Calculated properties

[a mean-field microkinetic model on rev-vdW-DF2 (worse than guessing on published processes)] MoO2I2/NH3 thermal ALD process for Mo on Mo(111), doses: 10 Pa for 2 s then 100 Pa for 10 s, with 5 s purges (remark: this model missed its lab check; a real surface may go on oxidising; saturation is unsure, as dense layers rebuild the surface; no growth of Mo, with solid MoN favoured; that may be false, as this functional puts deposition too far uphill): net Mo gain per ALD cycle at a substrate temperature of 100 °C = 0.00 atoms/nm²
[a mean-field microkinetic model on rev-vdW-DF2 (worse than guessing on published processes)] thermal ALD of MoSi2 on Mo/Si-terminated tetragonal MoSi2(110) from Mo(N(CH3)2)4, then SiH3CH3, doses: 10 Pa for 2 s then 100 Pa for 10 s, with 5 s purges (remark: this model missed its lab check; growth from the precursor alone may be false; the model has no sink for the precursor's carbon, so any that stays limits growth; saturation is unsure, as dense layers rebuild the surface; no growth of MoSi2, with solid C favoured; that may be false, as this functional puts deposition too far uphill; the precursor alone deposits more if its residues can form a compound): net Mo gain per ALD cycle at a substrate temperature of 300 °C = 0.00 atoms/nm², net Si gain per ALD cycle at a substrate temperature of 300 °C = 0.00 atoms/nm², net Mo gain per ALD cycle at a substrate temperature of 400 °C = 0.00 atoms/nm², net Si gain per ALD cycle at a substrate temperature of 400 °C = 0.00 atoms/nm²
[a mean-field microkinetic model on optB88-vdW//rev-vdW-DF2 (worse than guessing on published processes)] thermal ALD of Mo5Si3 on Si-terminated Mo5Si3(110) from MoI4, then SiH2I2, doses: 10 Pa for 2 s then 100 Pa for 10 s, with 5 s purges (remark: this model missed its lab check; growth from the precursor alone may be false; some by-products' volatility is assumed; no growth of Mo5Si3; that may be false, as this functional puts deposition too far uphill): net Mo gain per ALD cycle at a substrate temperature of 100 °C = 0.00 atoms/nm², net Si gain per ALD cycle at a substrate temperature of 100 °C = 0.00 atoms/nm², net Mo gain per ALD cycle at a substrate temperature of 200 °C = 0.00 atoms/nm², net Si gain per ALD cycle at a substrate temperature of 200 °C = 0.00 atoms/nm², net Mo gain per ALD cycle at a substrate temperature of 300 °C = 0.041 atoms/nm², net Si gain per ALD cycle at a substrate temperature of 300 °C = 0.081 atoms/nm²